CCC adsorbed on Si-terminated CoSi2(111); optB88-vdW//rev-vdW-DF2 (remark: the same calculation in rev-vdW-DF2 missed its lab check; the surface itself rearranges); formation energy referenced to gas-phase CH₄ and H₂: 6.42 eV